Computed values

monoclinic LaTaO4, Co interstitial by the study of a defect (r2SCAN, against HSE06's band edges) → defect formation energy (DFE) with EF at the center of the band gap, under defect-favoring growth conditions 0.85 eV, E_f(Co_i) at EF = E_VBM + Eg/2 with μ_Co at its elemental value 0.85 eV
inverse spinel Zn2SnO4 [Imma, #74], H interstitial by the study of a defect (r2SCAN, against HSE06's band edges) → defect formation energy (DFE) with EF at the center of the band gap, under defect-favoring growth conditions 0.04 eV
monoclinic ordered Cu2Hg0.6Zn0.4SnS4 [C2, #5], Co atom occupying a Cu lattice site by the study of a defect (r2SCAN, against HSE06's band edges) → defect formation energy (DFE) with EF at the center of the band gap, under defect-favoring growth conditions 0.20 eV
cubic In4GeS4 [Pa-3, #205], O atom occupying a Ge lattice site by the study of a defect (r2SCAN, against HSE06's band edges) → defect formation energy (DFE) with EF at the center of the band gap, under defect-favoring growth conditions 2.65 eV
rhombohedral As2Te2S [R-3m, #166], Na interstitial by the study of a defect (r2SCAN+rVV10, against HSE06's band edges) → defect formation energy (DFE) with EF at the center of the band gap, under defect-favoring growth conditions 1.42 eV, formation energy of the interstitial with the Fermi level at midgap, referenced to the pure element -0.82 eV
orthorhombic strontium gallium oxide Sr2Ga2O5 [Pbca, #61], F interstitial by the study of a defect (r2SCAN, against HSE06's band edges, with one trapped carrier's self-interaction removed) → defect formation energy (DFE) with EF at the center of the band gap, under defect-favoring growth conditions 1.81 eV, E_f(F_i) at EF = E_VBM + Eg/2 with μ_F at its elemental value -2.37 eV
In2AlN3 [Cmc21], V on In's site by the study of a defect (r2SCAN, against HSE06's band edges, with one trapped carrier's self-interaction removed) → defect formation energy (DFE) with EF at the center of the band gap, under defect-favoring growth conditions -0.23 eV
orthorhombic AgAsS [Pnma, #62], N interstitial by the study of a defect (r2SCAN, against HSE06's band edges) → defect formation energy (DFE) with EF at the center of the band gap, under defect-favoring growth conditions 3.15 eV, formation energy of the interstitial with the Fermi level at midgap, referenced to the pure element 2.12 eV
orthorhombic ZnSnAsP [I2_12_12_1, #24], O interstitial by the study of a defect (r2SCAN, against HSE06's band edges) → defect formation energy (DFE) with EF at the center of the band gap, under defect-favoring growth conditions 1.47 eV, formation energy of the interstitial with the Fermi level at midgap, referenced to the pure element -1.71 eV
moganite (SiO2) [C2/c, #15], Sb atom occupying a Si lattice site by the study of a defect (r2SCAN, against HSE06's band edges) → defect formation energy (DFE) with EF at the center of the band gap, under defect-favoring growth conditions 2.49 eV
BaSi4O9 [P321], interstitial S by the study of a defect (r2SCAN, against HSE06's band edges) → defect formation energy (DFE) with EF at the center of the band gap, under defect-favoring growth conditions 4.23 eV, formation energy of the interstitial with the Fermi level at midgap, referenced to the pure element 4.13 eV
orthorhombic TbSeI [Pmmn, #59], H interstitial by the study of a defect (r2SCAN+rVV10, against HSE06's band edges) → defect formation energy (DFE) with EF at the center of the band gap, under defect-favoring growth conditions 1.82 eV
monoclinic magnesium nickel oxide Mg2Ni3O8 [C2/m, #12], Fe atom occupying a Ni lattice site by the study of a defect (r2SCAN, against HSE06's band edges) → defect formation energy (DFE) with EF at the center of the band gap, under defect-favoring growth conditions -0.07 eV
monoclinic GeP, Mg interstitial by the study of a defect (r2SCAN+rVV10, against HSE06's band edges) → defect formation energy (DFE) with EF at the center of the band gap, under defect-favoring growth conditions 2.24 eV, formation energy of the interstitial with the Fermi level at midgap, referenced to the pure element 0.42 eV
ilmenite-type MgSnO3 [R-3, #148], Pd atom occupying a Sn lattice site by the study of a defect (r2SCAN, against HSE06's band edges) → defect formation energy (DFE) with EF at the center of the band gap, under defect-favoring growth conditions 0.74 eV
orthorhombic antiperovskite Ca3SiO [Pnma, #62], N interstitial by the study of a defect (r2SCAN, against HSE06's band edges) → defect formation energy (DFE) with EF at the center of the band gap, under defect-favoring growth conditions 1.12 eV, formation energy of the interstitial with the Fermi level at midgap, referenced to the pure element -1.13 eV